| Crystal | Symmetry | Case | Method | Remark | Result |
|---|---|---|---|---|---|
| aqueous conversion of [Fe(C2H6NO)(H2O)4]²⁺ (octahedral, sextet, ligand bound by 1 alcohol O and 1 amine N) to [Fe(C2H7NO)(OH)(H2O)3]²⁺ (octahedral, sextet, ligand bound by 1 alcohol OH and 1 amine N, protonated at coordinated alcohol O) | - | balanced by liquid water; ligand, in any protonation state: ethanolamine | PBE0-D3(BJ)/SMD//B3LYP-D4 with no outer waters | not checked against measurements | standard Gibbs energy change at 25 °C 3.5 kJ/mol |
| OH-terminated α-quartz SiO2(0001) with 9.7 OH nm⁻² as geminal silanols | - | surface O atom (bonded to H and Si, and to Al of the adsorbate; donating an H bond to O; 0.1 Å above the adsorbate-free surface's top heavy atom) beside intact adsorbed AlCl3, adsorption density 0.70 nm⁻² | HSE06 ΔSCF on r2SCAN+rVV10 geometries | its lab check passed, but had no case like this | core-level O 1s binding energy (from the vacuum level of the adsorbate-free surface, calibrated to one measured line) 539.52 eV; core-level O 1s binding-energy shift (relative to the substrate's own line) 1.54 eV |
| non-crystalline In-Zn oxide of metal composition In:Zn = 5:1 | - | O atom (bonded to 1 In and 2 Zn; 2.65 Å from the defect) at interstitial H (charge -1; as a hydroxyl; nearest metals Zn at 2.4 Å, Zn at 2.5 Å, In at 2.7 Å, In at 2.7 Å and In at 3.5 Å) | HSE06 on r2SCAN geometries | such values missed their lab check; a learned potential made the glass; it may ionize in a larger cell; metals trap two of the electrons, and in HSE06 such forms are almost never as stable as charge +1; includes a lasting rearrangement of the glass | quadrupole coupling C_Q of ¹⁷O 4.99 MHz |
| InP | - | As_In, charge-state-specific ground-state geometry | hybrid DFT (HSE06) | - | isotropic principal value of the elastic dipole (positive if it expands the crystal) (charge +2, Fermi level at the valence band top) -2.2 eV |
| otherwise H-saturated Ge(110) | - | reaction SnH3* → SnH* + H2(g) (elimination from an adsorbed fragment; the group's H leaves with one of its own H atoms) at two bonded surface atoms (Ge-SnH3 and Ge-H), 1.36 nm² slab cell | transition-state theory on ωB97M-V//r2SCAN+rVV10 with a CCSD(T) cluster correction | not checked against measurements; a higher saddle may lie on the way; the surface rearranged as it relaxed | log10 of the rate constant of crossing the barrier in s⁻¹ (300 °C) -0.5; log10 of the rate constant of crossing the barrier in s⁻¹ (400 °C) 1.5; log10 of the rate constant of crossing the barrier in s⁻¹ (500 °C) 3.0 |
| gas-phase reaction BF3(py) → BF3 + pyridine | - | py: pyridine | a collision-limit estimate on PBE0-D3(BJ) | not checked against measurements | log10 of an upper bound on the high-pressure rate constant in s⁻¹ (200 °C) 6.4; log10 of an upper bound on the high-pressure rate constant in s⁻¹ (300 °C) 8.3; log10 of an upper bound on the high-pressure rate constant in s⁻¹ (400 °C) 9.7 |
| bixbyite In2O3 | Ia-3 | Zn on In's site next to interstitial H, charge +1, spin 1/2, on the In site with 6 O at a mean 2.19 Å, about C1 symmetry, nucleus: In with 6 O at 2.14 to 2.21 Å, 2.16 Å from the atom with the most spin | hybrid DFT (HSE06) | the isotropic part lacks core polarization | isotropic ¹¹⁵In hyperfine coupling a -122 MHz; axial ¹¹⁵In hyperfine coupling b (A∥ = a + 2b) -3.31 MHz |
| a (001) superlattice of rutile TiO2 and HfO2 | - | 7 and 1 cation planes in turn, stress-free, space group Pmna, the ideal rutile cell's axes a ≤ b, single domain at 0 K and fixed strain | r2SCAN+rVV10 with PBEsol's Born charges and ε∞ | this method missed its lab check; undoped rutile TiO2 comes out much too soft | mean static permittivity 188; static permittivity normal to the layers 259; static permittivity along a 152; static permittivity along b 152; static permittivity along c 259 |
| GaN | - | W_i, charge-state-specific ground-state geometry | hybrid DFT (HSE06) | not checked against measurements | relaxation volume (charge +3, Fermi level at the valence band top) 21.3 Å³; relaxation volume (charge +3, Fermi level at the conduction band bottom) 39.6 Å³; slope of the formation energy with tensile biaxial strain in the (001) plane (charge +3, Fermi level at the valence band top) -491 meV/%; slope of the formation energy with tensile strain under uniaxial stress along [100] (charge +3, Fermi level at the valence band top, minimum over orientations) -185 meV/%; slope of the formation energy with tensile strain under uniaxial stress along [100] (charge +3, Fermi level at the valence band top, maximum over orientations) -158 meV/% |
| amorphous In-Ga oxide (In:Ga = 1:2) | - | O atom (bonded to 2 In and 1 Ga at 2.02 to 2.07 Å), defect-free, quenched sample 1 | LAK on r2SCAN geometries | such values missed their lab check; a learned potential made the glass | quadrupole coupling C_Q of ¹⁷O 4.87 MHz |
| gaseous AlMe2(vinyl) | - | - | PBE0-D3(BJ) | - | shortest Al-C distance (centre to ligand) 1.949 Å; longest Al-C distance (centre to ligand) 1.954 Å; intrinsic atomic orbital charge on the central Al 1.14 e; Bader charge on the central Al 2.30 e |
| orthorhombic antipolar Hf0.25Zr0.75O2 (space group No. 61, Pbca) containing uncompensated oxygen vacancies on 1.56% of the O sublattice | - | stress-free, Zr24Hf8O63 SQS supercell, one configuration | r2SCAN+rVV10 | - | mean Bader charge of Hf 2.73 e; mean Bader charge of Zr 2.64 e; mean Bader charge of O -1.35 e |
| (Mg, Ti)-codoped w-AlN with Mg on 4.17% and Ti on 4.17% of cation sites | - | 0 GPa, Al44Mg2Ti2N48 quasirandom supercell, single configuration, one polar domain | hybrid DFT (HSE06) | not checked against measurements | elastic constant C11 387 GPa; elastic constant C12 141 GPa; elastic constant C13 114 GPa; elastic constant C33 348 GPa; elastic constant C44 118 GPa |
| Si–H bond cleavage by H2O in the Si(GeH3)2(SiH3)–H cluster model of SiGe in aqueous solution | - | associative pathway in pure water, 3 extra explicit H2O | ωB97M-V/C-PCM//B3LYP-D4 | this method missed its lab check | Gibbs energy of the reactant complex relative to the separated reactants (25 °C) 35.1 kJ/mol; Gibbs energy of the intermediate relative to the separated reactants (adduct, 25 °C) 123.6 kJ/mol; Gibbs energy of the second transition state relative to the separated reactants (Si-H breaks and 2 H transfers, 25 °C) 150.9 kJ/mol; Gibbs energy of the product complex relative to the separated reactants (25 °C) -20.6 kJ/mol |
| step in which surface-bound Al(CH3CH(CH2)CH3)2 and TiI4 react to leave Al(CH3CH(CH2)CH3)2I and TiI3 bound to the aluminum-terminated (110) face of gamma-TiAl | - | - | optB88-vdW//rev-vdW-DF2 | this method puts whole depositions too far uphill; an adsorbed state has a lower form, perhaps behind a barrier | reaction energy (each species adsorbed separately) -1.28 eV |
| polar orthorhombic (Pca21) Hf0.5Zr0.5O2 with Ca on 3.12% of the cation sites and compensating vacancies on 1.56% of the O sites | - | ε_xx = ε_yy = +2% referred to the polar phase's (111) plane, this phase's own lowest-energy orientation, one SQS realization, Zr16Hf15CaO63 | r2SCAN+rVV10 | - | volume per cation site 34.43 Å³; mean in-plane stress (positive if tensile) 6.4 GPa |